{"compound": "Ir(111) with a quarter monolayer of O adsorbed at fcc hollows in a (2×2) pattern", "system": "surface Ir atom (bonded to 9 Ir, and to C of the adsorbate; 1.2 Å below the adsorbate-free surface's top heavy atom) beside intact adsorbed pyrrole, adsorption density 0.98 nm⁻²", "method": "PBEsol ΔSCF on r2SCAN+rVV10 geometries", "remark": "its lab check passed, but had no case like this; a bond of the surface opens", "Fermi-referenced Ir 4f7/2 XPS binding energy calibrated to a single measured peak [eV]": 60.67, "Ir 4f7/2 binding energy shift relative to the substrate peak [eV]": -0.13}